L12 Ni3Pd (Pm-3m); WC; frequency of the lowest Γ-point optical mode (negative values denote imaginary frequencies): 199.7 cm⁻¹
3R-WS2 (R3m), +1% biaxial strain in the (10-10) plane; GFN1-xTB (tight binding); frequency of the lowest Γ-point optical mode (negative values denote imaginary frequencies): 306.2 cm⁻¹